Simulation summary

We ran RPBE on the ordered K0.5Na0.5Au (110) surface (P4/mmm, no. 123) (8.0 Å film) and found that its work function is 2.94 eV.
We ran SevenNet-0 (machine-learned potential) on a neutral P-on-As antisite in In3P2As (I-4m2) (30-atom cell, from the pure elements) and found that its formation energy E_f is 0.01 eV.
We ran PBE on N-site Si (Si_N) in 2H-AlN (1 in 18) and found that its theoretical widest band gap in the vicinity of the Fermi level is 1.629 eV and its theoretical energy gap between occupied and unoccupied states is 0.000 eV. In the lab, undoped AlN (wurtzite, P63mc) shows a band gap of 6.2 eV (300 K, direct).
When TiPdSi2 (Pmc2_1, no. 26) is calculated with PET-OMAD-S (machine-learned potential), the minimum optical phonon frequency ω_min at the Γ point (imaginary modes negative) is 92.13 cm⁻¹.